First-principles data

We ran rev-vdW-DF2 on Nb₆SnWS₁₆ (Pm) and found that its ΔE_mix vs. R3m Nb₃WS₈ and R3m Nb₃SnS₈ is 35.71 meV atom⁻¹.